Computed values

crystal; symmetry; theory; DOS within ~0.4 eV of E_F [states/eV per atom]
TiAl2; #10; HSE06; 0.322
YPd4Au3; Pmma; r2SCAN; 0.307